We ran PBE on a (010)-oriented surface of ordered Ga0.5Al0.5N in Cm (6.3 Å film) and found that its ⟨d_NN⟩ is 1.852 Å, its film thickness measured between the outermost atomic centers is 4.846 Å and its closest atom–atom distance is 1.795 Å.

When the (100) surface of InBi in P4/nmm (12.2 Å film) is calculated with PBEsol, the ⟨d_NN⟩ is 3.099 Å, the film thickness measured between the outermost atomic centers is 9.682 Å and the closest atom–atom distance is 3.058 Å.